When chromium monosilicide (P2₁3) is calculated with r2SCAN, the mean linear thermal expansion (1000 K) is 10.5 ppm/K and the mean linear thermal expansion (1300 K) is 10.3 ppm/K.
We ran HSE06 on Cs₂O₁₂SrV₄ (P4/mmm) and found that its electronic permittivity is 2.98, its refractive index is 1.73, its birefringence is 0.011, its reflectance below the gap is 0.071 and its electronic polarisability is 33.4 Å³ per formula unit.
When AlSnO(BO3) (Pnma) (at 300 K) is calculated with r2SCAN, the lattice thermal conductivity within one 100 nm grain (a) is 3.9 W/(m K), the lattice thermal conductivity within one 100 nm grain (b) is 6.0 W/(m K) and the lattice thermal conductivity within one 100 nm grain (c) is 3.6 W/(m K).
When double perovskite strontium iron niobate (I4/m) is calculated with r²SCAN+U and HSE06, the highest polar longitudinal frequency is 761 cm-1.
When As₂CaCoO₇ (P2₁/c) is calculated with HSE06, the electronic permittivity is 3.08, the refractive index is 1.75, the birefringence is 0.029, the reflectance below the gap is 0.075 and the electronic polarisability is 14.1 Å³ per formula unit.
When 4H-silicon carbide is calculated with r2SCAN, the mean on site force constant (Si) is 420 N/m and the mean on site force constant (C) is 406 N/m.
We ran r2SCAN on MgCdSe2 (Pmc21) and found that its powder d is 6.29 pm/V, its largest d with pump and harmonic polarised alike is 11.8 pm/V and its Miller ratio is 0.090 pm/V.
We ran r2SCAN on magnesium metaphosphate (C2/c) and found that its electron Frohlich coupling is 2.10, its electron polaron binding is 178 meV, its electron polaron mass is 0.77 m_e, its hole Frohlich coupling is 6.71 and its mean longitudinal polar phonon is 82 meV.